Simulation summary

When rhombohedral ReNbS4 (R3m, rhombohedral) is calculated with TPSS, the electronic density of states near the Fermi level (within about 0.2 eV) is 0.634 states/eV per atom.
We ran AM05 on Ag2SnS2Te (Cmc21) (+0.5% uniaxial strain along [100]) (remark: doubtful: the gap is so narrow that the bands may be crossed or inverted) and found that its computed lowest direct band-gap energy E_dir is 0.082 eV.